Simulation summary

* gas-phase reaction SiMe4 + H2O → SiMe3(OH) + CH4: CCSD(T)//PBE0-D3(BJ) reaction enthalpy at 298 K -103.1 kJ/mol
* bare Co(0001) surface, C atom (in C6H5S; bonded to H and 2 C, and to Co of the surface; C-C 1.43 to 1.44 Å, C-surface Co 2.32 Å; one of 2 alike) of reacted PhSH (split into C6H5S (on Co) and H (on Co)), adsorbed at a surface density of 1.19 × 10¹⁴ per cm²: RPBE ΔSCF on r2SCAN+rVV10 geometries (remark: its lab check passed, but had no case like this; other products may be lower) core-level C 1s binding energy (from the Fermi level, calibrated to one measured line) 284.64 eV
* amorphous InGaZnO4, Ga atom (neighbours O at 1.83, 1.86, 1.86 and 1.88 Å; nearest metal Zn at 3.08 Å; 4.58 Å from the defect) at an O vacancy (charge +1; the missing O was bonded to 1 In and 3 Zn; nearest metals Zn at 1.9 Å, Zn at 2.1 Å, In at 2.1 Å, Zn at 2.5 Å and Ga at 3.3 Å): LAK on r2SCAN geometries (remark: a learned potential made the glass; it may ionize in a larger cell; this form is never the stable one in HSE06) net s spin on the atom (in its PAW sphere) 0.007 electrons, net p spin on the atom (in its PAW sphere) 0.005 electrons, net d spin on the atom (in its PAW sphere) 0.001 electrons
* rutile titanium dioxide (space group P4_2/mnm, tetragonal), substitutional Ag on the Ti site, total spin moment of 0 μB in the -1 charge state and 1 μB in the -2 charge state, with a metastable structure in the -2 charge state: DD-r2SCAN + one-dimensional multiphonon theory with HSE06 coupling (remark: the spin is unsure; a lower electronic state was found; depends on the cell's size; from an extrapolated curve; depends on where the coupling is taken; such values missed their lab check badly, and real capture can be far faster) direct multiphonon capture cross-section at 300 K (electron capture at charge -1) 2.1e-19 cm²
* organosilicate glass (SiCOH) with one methyl group to three Si (modelled as Si30C10O55H30), one Ne atom, at one cell's bottleneck, in a ring of 9 Si and 9 O atoms, centred 2.15 Å from the nearest atom of the undisturbed glass, closest contact Ne to H 2.27 Å: PBE0-D3(BJ) on r2SCAN+rVV10 geometries (remark: not checked against measurements; the glass is a bond-switching model) barrier to permeation (highest point of the easiest path through the glass, relative to the free gas) 0.17 eV, barrier to diffusion (highest point of the easiest path through the glass, relative to the lowest site) 0.25 eV
* Si-terminated CoSi2(111) surface with one Si atom at 6.1 Å depth replaced by Ga: rev-vdW-DF2 height of Ga above the clean surface's top atoms -6.08 Å, displacement of Ga from the lattice site 0.01 Å, distance from Ga to the nearest Co 2.36 Å, distance from Ga to the nearest Si 2.69 Å, Bader charge of Ga 0.42 e, largest displacement of a host atom 0.08 Å
* gaseous AsOF2, name: difluorooxoarsenic: ωB97M-V//ωB97X-D3(BJ) O 2p share of the extra electron's orbital in the relaxed anion 63 %, As 4s share of the extra electron's orbital in the relaxed anion 12 %, F 2p share of the extra electron's orbital in the relaxed anion 11 %, As 4p share of the extra electron's orbital in the relaxed anion 9 %, root-mean-square radius of the extra electron's orbital in the relaxed anion 1.6 Å
* IrAl intermetallic (space group Pm-3m, cubic), freestanding [111]-oriented nanowire, 0.81 nm in diameter,, Al10Ir10 per period, 20 atoms in total: RPBE on rescaled r2SCAN geometries (remark: not checked against measurements) excess energy over the bulk crystal (0 K) 0.930 eV/atom, excess energy per nominal surface area (0 K) 2.20 J/m²
* rutile TiO2 with 2 In_Ti and 2 Li_i per 8-f.u. cell, space group C2, lowest-energy configuration sampled, fully relaxed at zero pressure, a ≤ b in the parent rutile frame: DFT-PBEsol (remark: not checked against measurements) lattice constant a 4.821 Å, lattice constant b 4.864 Å, lattice constant c 2.995 Å, volume per formula unit 35.04 Å³, largest deviation of a cell angle from 90° 3.8 degrees
* the reaction Ir(MeCp)(cod)* + H* → Ir(cod)* + MeCpH* on Ir(111), MeCpH: 1-methylcyclopentadiene, cod: 1,5-cyclooctadiene: rev-vdW-DF2 (remark: the saddle is only one stage's, and another may be higher; DFT didn't follow the whole path) Ir-C distance in the transition state (breaking bond) 2.19 Å, C-H distance in the transition state (forming bond) 1.38 Å, magnitude of the transition state's imaginary frequency (rigid slab) 590 cm-1, net Bader charge on the adsorbate in the transition state 0.16 e, zero-point correction to the forward barrier -0.01 eV
* clean W(110) surface after uptake of 14.2 F atoms/nm², reaction F(g) → F(surface), 0.85 nm^2 surface supercell: rev-vdW-DF2//r2SCAN+rVV10 (remark: r2SCAN+rVV10 missed its lab check) mean reaction energy (from zero up to this coverage) -5.03 eV
* two H trapped at one O vacancy in amorphous In–Ga–Zn–O with an In:Ga:Zn cation ratio of 3:2:1, site average: HSE06 (relaxed in HSE06) (remark: a learned potential made the glass; not checked against measurements; the RPA puts such levels lower in energy) transition level below conduction band (+2/0) -0.70 eV, transition level below conduction band (+2/0, after any downhill hop at each charge) -0.64 eV
* oxygen-deficient tetragonal Hf0.5Zr0.5O2 (P42/nmc), 3.12% of O sites vacant with no charge compensation, lattice-matched to the polar phase's (111) plane under +2% biaxial strain, own minimum-energy orientation, cation disorder from a single Hf16Zr16O62 SQS: r2SCAN+rVV10 (remark: not checked against measurements; the tetragonal cell is distorted, and is tetragonal only on average) shortest edge of the pseudocubic cell 5.085 Å, middle edge of the pseudocubic cell 5.095 Å, longest edge of the pseudocubic cell 5.218 Å
* dissociative (e,2e) ionization of gas-phase AlH2(SiH3) to SiH3⁺ and neutral AlH2: B2GP-PLYP-D3(BJ)//ωB97X-D3(BJ) (remark: not checked against measurements) thermochemical threshold energy at 0 K 10.94 eV
* gaseous La(vinyl)Cl2: PBE0-D3(BJ) dipole moment 4.34 D, HOMO energy -7.50 eV, theoretical HOMO-LUMO gap 5.39 eV, zero-point energy 108.9 kJ/mol, standard entropy at 298 K 388 J/(mol K), harmonic wavenumber of the strongest infrared band 310 cm-1
* an isolated pair of neutral F and Mo atoms, lowest electronic state found, head-on collision, by centre-of-mass energy: scalar-relativistic Hartree-Fock (remark: not checked against measurements) distance of closest approach (at 1000 eV) 0.4559 Å, distance of closest approach (at 3000 eV) 0.2978 Å